Computed values

At the GFN1-xTB (tight binding) level, zinc-blende AlAs (space group F-43m) (-0.8% uniaxial strain along [001]) shows a total energy per atom referenced to zero strain of 0.201 meV/atom and a σ (uniaxial, tension positive) of -0.362 GPa.